Q: What does LDA give for GeSi$_{2}$ in C2/m (-1.5% uniaxial strain along [100])?
A: The cell volume per atom is 20.0 A^3/atom.

Task: estimate the r2SCAN result for titanium ditelluride (TiTe$_{2}$) in Pa$\bar{3}$ (on the lattice of HfTe2).
Answer: average nearest-neighbor distance ⟨d$_{NN}$⟩ 2.912 Å and mean distance d$_{avg}$ of the 6 nearest atoms from the Ti site 2.959 Å

Q: What does PBEsol give for Li2Cd5 in P4/mbm?
A: The cell volume per atom is 19.7 A^3/atom.

Q: What does vdW-DF-cx give for h-boron nitride in P6$_{3}$/mmc (+2% uniaxial strain along [1-100], other dimensions held)?
A: The lowest Γ-point phonon frequency excluding acoustic modes (imaginary reported as negative) is 61.06 cm-1.

Task: estimate the PBE result for Mn$_{2}$Ir$_{4}$HgGe in R$\bar{3}$m (-3% biaxial strain in the (0001) plane).
Answer: cell volume per atom 14.6 A^3/atom

Task: estimate the r2SCAN result for potassium tantalate (KTaO$_{3}$) in Pm$\bar{3}$m (+2.4% biaxial strain in the (111) plane) (remark: doubtful).
Answer: hole eff. mass (directional harmonic avg.) 1.527 m_e

Q: What does r²SCANh give for BeSeO4 in I-4?
A: The calculated E$_{gap}$ is 6.17 eV.

Task: estimate the GW (G0W0@PBEsol) result for Ge$_{2}$As$_{2}$Te$_{5}$ in P$\bar{3}$m1 (+1.6% biaxial strain in the (0001) plane) (remark: doubtful: the step to a band edge, which was taken from another method's bands, may not hold here).
Answer: calculated E$_{gap}$ 0.32 eV

Task: estimate the PBEsol result for Nb2CN in P4/mmm (+1.5% shear strain between [110] and [001]).
Answer: calculated E$_{gap}$ 0.00 eV

Task: estimate the rev-vdW-DF2 result for hafnium ditelluride (HfTe$_{2}$) in P$\bar{3}$m1.
Answer: cell volume per atom 30.7 A^3/atom

Q: What does PET-MAD-S 1.6 (machine-learned potential) give for AlAuSb₄O₁₂ in P2/m, monoclinic (+0.8% biaxial strain parallel to (010))?
A: The elastic strain energy is 0.779 meV per atom and the mean in-plane normal stress in the tension-positive convention is 1.326 GPa.

Q: What does PBEsol give for a two-dimensional crystal of tin diselenide (SnSe$_{2}$) (+1.5% biaxial strain in its plane)?
A: The electron affinity is 5.31 eV.

Q: What does optB86b-vdW give for NaTiNBr in R3m (-1.5% biaxial strain in the (0001) plane)?
A: The total magnetic moment per atom is 0.24 μB/atom.

Task: estimate the PBEsol result for ordered PbZr$_{0.5}$Ti$_{0.5}$O$_{3}$ in R3m.
Answer: cell volume per atom 13.3 A^3/atom

Task: estimate the PBE result for ZrTiN in Cmmm (+1% uniaxial strain along [010]).
Answer: DOS within ~0.2 eV of E$_{F}$ 0.558 states/eV per atom, elastic strain energy 1.442 meV per atom and longitudinal stress in uniaxial tension (+) or compression (−) 3.059 GPa

Q: What does WC give for fluorite-type Al$_{2}$Cu (at 10 GPa)?
A: The DOS within ~0.2 eV of E$_{F}$ is 0.270 states/eV per atom and the mean magnitude of the group velocity on the Fermi surface is 11.50 10⁵ m/s.